Compound	Case	Theory	Remark	Reactive adsorption energy E_ads vs. gas-phase adsorbate (more negative = stronger binding) [eV]
SiH3 on the bare p(2×2)-reconstructed Si(100) surface with buckled dimers	coverage 0.85 per nm², reacted: split into SiH (on Si) and 2 × H (on Si), 2 Si-H bonds opened	rev-vdW-DF2//r2SCAN+rVV10	the same calculation in r2SCAN+rVV10 missed its lab check; other products may be lower	-3.36
acetylacetone (enol) adsorbed on bare monoclinic HfO2(-111)	coverage 0.76 per nm², reacted: split into C5H7O2 (on Hf) and H (on O), 1 O-H bond opened	r2SCAN+rVV10	other products may be lower	-2.88
Cl2 on the α-cristobalite SiO2(101) facet with 4.9 Si–CH3 moieties per nm²	coverage 0.61 per nm², reacted: split into CH3Cl (with CH3 from the surface, unbound) and Cl (on Si), 1 Cl-Cl bond opened	RPBE-D3//r2SCAN+rVV10	not checked against measurements; other products may be lower	-2.29